| Formula | Space group | Case | Functional | Density of states within about 0.2 eV of the Fermi level [states/eV per atom] |
|---|---|---|---|---|
| Mg5Y | P4/mmm | (101) surface, 10.0 Å film | r2SCAN+D3(BJ) | 0.715 |